TiNb3C2P2 in P3m1 / MACE-MPA-0 (machine-learned potential) / E_f: -0.9 eV/atom
YGe2TaO8 in I-4m2 / DFT-PBEsol (remark: doubtful) / CBM effective mass: 0.45 m_0
W8SiC3 in R-3m / DFT-PBEsol / E_f: 0.3 eV/atom
Cu7Ni2Sn3 in P3m1, no. 156 / PBEsol+DMFT / largest local d moment surviving at long times in the paramagnet: 0.045 μ_B / max. instantaneous d moment: 0.917 μ_B / mass enhancement m*/m: 1.102
Li in I4/mmm, no. 139 / HSEsol / calculated bandgap energy: 0.0 eV; vs experimental value: Li (bcc, Im-3m): band gap 0 eV (a metal, no gap)
In8As7Sb in P-4m2, +2.4% biaxial strain in the (001) plane / r²SCAN+D3(BJ)-ATM / cell volume per atom: 30 Å^3/atom
NaGaCr2O8 in C2/m, +3.6% biaxial strain in the (100) plane / DFT (r2SCAN) / calculated bandgap energy: 2.2 eV
BrClGa2O6 in R3m, no. 160 / DFT-PBEsol / cell volume per atom: 16 Å^3/atom
YMnCuAs2 in I-4m2 / SevenNet-0 (machine-learned potential) (remark: not the ground state; without LO-TO splitting) / highest-frequency Γ mode without LO–TO splitting: 209 cm^-1
Ag4AuBi2CuTe8 in I-4m2, no. 119 / DFT (r2SCAN) / cell volume per atom: 29 Å^3/atom
Al2BGaInSb5 in Cm, no. 8 / TASK / calculated lowest direct band-gap energy E_dir: 0.526 eV
C6H8I4Hg2N2 in P-1, at 4 GPa / r²SCAN+D3(BJ) / cell volume per atom: 15 Å^3/atom
Ti4Ru6Bi2SbAs in Cm, -2% biaxial strain in the (001) plane / PET-MAD-S 1.6 (machine-learned potential) / cell volume per atom: 17 Å^3/atom
B3NbTa in Amm2, no. 38, +1.5% axial strain in the [010] direction / DFT-PBEsol / near-Fermi-level density of states (DOS, window half-width ≈ 0.2 eV): 0.264 states/eV per atom / strain-induced change in total energy: 2.571 meV atom⁻¹ / uniaxial tensile stress (negative in compression): 6.008 GPa
Ag2GdZn in C2/c, no. 15 / hybrid DFT (HSE06) / total magnetic moment per atom: 1.8 μB/atom
H6InLa in R-3m, no. 166 / optB86b-vdW / cell volume per atom: 11 Å^3/atom
Cd3MgSe4 in R3m, no. 160 / hybrid DFT (HSE06) / calculated bandgap energy: 1.8 eV
Co2S in Cmcm, no. 63, shear strain of +4.5% between the [001] and [100] directions / r²SCAN+D3(BJ) / mean distance to the closest neighbouring atom: 2.148 Å / shortest S–neighbor distance in the first coordination shell: 2.141 Å / longest S bond length in the first coordination shell: 2.162 Å
CoFe2Mn in P4/mmm, no. 123 / DFT (LDA) / total magnetic moment per atom: 1.6 μB/atom
AlGaS3 in Pmm2, no. 25, cell parameters taken from AlGaSe3 / HSE03 / calculated lowest direct band-gap energy E_dir: 2.407 eV
N in P63/mmc, +1% biaxial strain in the (0001) plane / r²SCAN+D3(BJ) / strain-induced change in total energy: -0.542 meV atom⁻¹ / ⟨σ_∥⟩ (tension positive): 0.077 GPa
CSe2 in Pbcn, no. 60 / DD-r²SCANH / calculated lowest direct band-gap energy E_dir: 4.298 eV
AgLi2PSe4 in I-42m, no. 121 / vdW-DF3-opt1 (remark: doubtful) / CBM effective mass: 0.21 m_0
PtRh2Y3 in P4/mmm, no. 123 / hybrid DFT (HSE06) / E_f: -1.1 eV/atom